Computed values

With hybrid DFT (HSE06), we obtain for TiIrGe (#216) an average DOS within approximately ±0.2 eV of the Fermi level of 1.194 states/eV per atom and a mean carrier speed at the Fermi energy of 2.768 10⁵ m/s.
Calculations on Zr2O (#164) with mBEEF yield an average DOS within approximately ±0.2 eV of the Fermi level of 0.268 states/eV per atom and a mean carrier speed at the Fermi energy of 6.133 10⁵ m/s.
Calculations on ZrRuC (#189) with WC yield an average DOS within approximately ±0.2 eV of the Fermi level of 0.532 states/eV per atom.
With rev-vdW-DF2, we obtain for NbS (#187) an average DOS within approximately ±0.2 eV of the Fermi level of 0.633 states/eV per atom and a mean carrier speed at the Fermi energy of 5.580 10⁵ m/s.
Calculations on Sc2Pd3In2 (#166) with DFT-PBEsol yield an average DOS within approximately ±0.2 eV of the Fermi level of 0.413 states/eV per atom, a Voigt–Reuss–Hill shear modulus of 39.68 GPa, a Young's modulus (Voigt–Reuss–Hill average) of 106.1 GPa, a C11 of 173.8 GPa, a C12 of 82.27 GPa and a C13 of 65.79 GPa.
Calculations on HfCuSn (#129) with r²SCAN+SOC yield an average DOS within approximately ±0.2 eV of the Fermi level of 0.371 states/eV per atom.
Calculations on L12 AlPt3 with r²SCAN+D3(BJ) yield an average DOS within approximately ±0.2 eV of the Fermi level of 0.637 states/eV per atom and a mean carrier speed at the Fermi energy of 4.065 10⁵ m/s.
With r²SCAN+D3(BJ)+SOC, we obtain for Ru2Cu (#155) (lattice fixed to that of Ru2Pt) an average DOS within approximately ±0.2 eV of the Fermi level of 1.353 states/eV per atom.